Simulation summary

the scandium sulfide Sc2S (P-3m1, No. 164) was studied in M06-SX, where its density of states within about 0.2 eV of the Fermi energy equals 0.658 states/eV per atom. Within mBEEF, the Hf-Ni-Cu-Al compound HfNiCuAl (F-43m, No. 216) is found to have a density of states within about 0.2 eV of the Fermi energy of 0.412 states/eV per atom and an average Fermi velocity of 4.441 10⁵ m/s. the calcium platinum phosphide CaPt3P (P4mm, No. 99) was studied in DFT-r2SCAN, where its density of states within about 0.2 eV of the Fermi energy equals 0.470 states/eV per atom, its direction-averaged Drude plasma frequency equals 4.967 eV, its ħω_p,ab equals 4.262 eV, its free-carrier plasma energy in the c direction equals 6.139 eV, its orientation-averaged ρλ product equals 12.63 10⁻¹⁶ Ω m² and its bulk resistivity × MFP, basal plane equals 16.17 10⁻¹⁶ Ω m². the magnesium titanium gold silicide MgTiAu2Si2 (P-6m2, No. 187) (using the MgScAu2Si2 cell parameters) was studied in DFT (LDA), where its density of states within about 0.2 eV of the Fermi energy equals 0.499 states/eV per atom, its electron spin polarization in an energy window around E_F equals 8.08 % and its highest spin magnetic moment among all atomic sites equals 0.105 Bohr magnetons. the Ba-Pd-Pt-Ag compound BaPd2Pt2Ag (Imm2, No. 44) was studied in DFT-r2SCAN, where its density of states within about 0.2 eV of the Fermi energy equals 0.512 states/eV per atom. Within mTASK, the Mn-Cu-Zn compound MnCuZn6 (P4/mmm, No. 123) is found to have a density of states within about 0.2 eV of the Fermi energy of 0.227 states/eV per atom, an electron spin polarization in an energy window around E_F of -20.60 % and a highest spin magnetic moment among all atomic sites of 4.074 Bohr magnetons. the Mg-Zr-Al compound MgZr6Al (P4/mmm, No. 123) was studied in DFT-PBEsol, where its density of states within about 0.2 eV of the Fermi energy equals 0.839 states/eV per atom, its G_Hill equals 51.90 GPa, its aggregate Young's modulus Y (VRH) equals 131.8 GPa, its C11 equals 142.6 GPa, its C12 equals 71.19 GPa and its C13 equals 72.42 GPa. the Ba-Al compound BaAl (Pm-3m, No. 221) was studied in HSE03, where its density of states within about 0.2 eV of the Fermi energy equals 0.718 states/eV per atom and its average Fermi velocity equals 5.609 10⁵ m/s. Sc2InC (R3m) was studied in DFT-r2SCAN, where its density of states within about 0.2 eV of the Fermi energy equals 0.421 states/eV per atom and its average Fermi velocity equals 3.798 10⁵ m/s. Within DFT-PBEsol, C11b Cr2Al (ε_[100] = +2%, uniaxial) is found to have a density of states within about 0.2 eV of the Fermi energy of 0.860 states/eV per atom, an average Fermi velocity of 2.690 10⁵ m/s, an energy difference ΔE with respect to the unstrained lattice of 4.270 meV atom⁻¹ and a σ (uniaxial, tension positive) of 5.497 GPa. Within DFT (LDA), BaOsO3 (Pm-3m) is found to have a density of states within about 0.2 eV of the Fermi energy of 0.795 states/eV per atom. Within DFT-HSE06, the Cd-Zn compound Cd5Zn (P-6m2, No. 187) is found to have a density of states within about 0.2 eV of the Fermi energy of 0.221 states/eV per atom. the Ti-Rh-Ga compound TiRh2Ga (P4/mmm, No. 123) was studied in SOGGA, where its density of states within about 0.2 eV of the Fermi energy equals 0.697 states/eV per atom and its average Fermi velocity equals 3.902 10⁵ m/s. Within DFT-r2SCAN, the Re-Ni compound ReNi8 (I4/mmm, No. 139) is found to have a density of states within about 0.2 eV of the Fermi energy of 1.175 states/eV per atom. HfAl7 (Fm-3m) was studied in rev-vdW-DF2, where its density of states within about 0.2 eV of the Fermi energy equals 0.537 states/eV per atom. MgAuAgIn (F-43m) (on the lattice of MgIrAgIn) was studied in DFT-PBEsol, where its density of states within about 0.2 eV of the Fermi energy equals 0.206 states/eV per atom, its average Fermi velocity equals 13.81 10⁵ m/s, its direction-averaged Drude plasma frequency equals 7.870 eV and its orientation-averaged ρλ product equals 11.26 10⁻¹⁶ Ω m². NiTi (P21/m) (+2% uniaxial strain along [100]) was studied in DFT-HSE06, where its density of states within about 0.2 eV of the Fermi energy equals 0.316 states/eV per atom and its average Fermi velocity equals 3.945 10⁵ m/s. the scandium oxide Sc6O (P-31m, No. 162) was studied in r²SCAN+D3(BJ)-ATM, where its density of states within about 0.2 eV of the Fermi energy equals 1.419 states/eV per atom. AuPbBi (F-43m) (on the lattice of AuSnBi) was studied in rev-vdW-DF2, where its density of states within about 0.2 eV of the Fermi energy equals 0.384 states/eV per atom and its average Fermi velocity equals 8.470 10⁵ m/s. Within DFT (LDA), the titanium tantalum gallium carbide TiTaGaC (P-3m1, No. 164) ((0001) in-plane biaxial strain of -3%) is found to have a density of states within about 0.2 eV of the Fermi energy of 0.271 states/eV per atom. Within MS2, the Zr-Ir-In compound Zr3Ir2In3 (P-62m, No. 189) is found to have a density of states within about 0.2 eV of the Fermi energy of 0.342 states/eV per atom. Within DFT-HSE06, the lanthanum zinc silicide La2ZnSi (Pmc2_1, No. 26) is found to have a density of states within about 0.2 eV of the Fermi energy of 0.852 states/eV per atom. Within r²SCAN+rVV10, Tl2SbBi (I-42d, No. 122) is found to have a density of states within about 0.2 eV of the Fermi energy of 0.143 states/eV per atom. Within DFT-HSE06, the La-Au-Zn-Ga compound LaAuZn2Ga (I4mm, No. 107) is found to have a density of states within about 0.2 eV of the Fermi energy of 0.394 states/eV per atom. L12-ordered Fe3Pt ((110) in-plane biaxial strain of +1.2%) was studied in DFT-HSE06, where its density of states within about 0.2 eV of the Fermi energy equals 0.319 states/eV per atom, its electron spin polarization in an energy window around E_F equals -47.67 % and its highest spin magnetic moment among all atomic sites equals 3.313 Bohr magnetons. Measurements on unstrained Fe3Pt (Cu3Au type, Pm-3m) find an ordered moment of 2.7 μB (for Fe, 4.2 K, atomically ordered). Within DFT-r2SCAN, the Ru-Cu compound Ru7Cu (Fm-3m, No. 225) (remark: doubtful) is found to have a density of states within about 0.2 eV of the Fermi energy of 1.314 states/eV per atom. the copper vanadium sulfide Cu2VS4 (P-42m, No. 111) was studied in r²SCAN+D3(BJ), where its density of states within about 0.2 eV of the Fermi energy equals 0.773 states/eV per atom. Within DFT (LDA), SiTe (F-43m, No. 216) is found to have a density of states within about 0.2 eV of the Fermi energy of 0.493 states/eV per atom, an average Fermi velocity of 5.758 10⁵ m/s and a total energy with respect to the Cmc21 structure of 583.0 meV atom⁻¹. ordered BaMg0.5Cd1.5Ge2 (C222, No. 21) was studied in PBEsol+D3(BJ) (remark: doubtful), where its density of states within about 0.2 eV of the Fermi energy equals 0.360 states/eV per atom. Within r²SCAN+D3(BJ), Ti3Te5Se (R3, No. 146) is found to have a density of states within about 0.2 eV of the Fermi energy of 0.398 states/eV per atom. Within DFT-PBEsol, ordered Ba0.5Sr0.5FeC3 (Fm-3m, No. 225) (using the BaSrFe2O6 cell parameters) is found to have a density of states within about 0.2 eV of the Fermi energy of 0.911 states/eV per atom, an electron spin polarization in an energy window around E_F of 19.44 % and a highest spin magnetic moment among all atomic sites of 0.790 Bohr magnetons. Within DFT-HSE06, LaTiPt2Zn (I-4m2) (+2.25% biaxial strain in the (100) plane, other dimensions held) is found to have a density of states within about 0.2 eV of the Fermi energy of 0.741 states/eV per atom, an energy difference ΔE with respect to the unstrained lattice of 15.39 meV atom⁻¹ and a mean biaxial stress (tension positive) of 5.242 GPa.